Computed values

Formula & System & Functional & Remark & Atomic s spin population ρs in the PAW sphere [electrons] & p component of the local spin magnetization in the PAW sphere [electrons] \\
\hline
InGaZnO4 in the amorphous phase & O atom (neighbours Zn at 1.95 Å (which has 3 O), Zn at 1.98 Å (4 O), In at 2.15 Å (6 O), In at 2.34 Å (6 O); 2.83 Å from the defect) at an O vacancy holding one H (charge 0; as H on metal; the missing O was bonded to 1 In, 1 Ga and 1 Zn; nearest metals In at 1.9 Å, Zn at 2.0 Å, Ga at 2.3 Å, In at 2.8 Å and In at 3.5 Å) & LAK on r2SCAN geometries & a learned potential made the glass; it may ionize in a larger cell; this form is never the stable one in HSE06 & 0.006 & 0.050 \\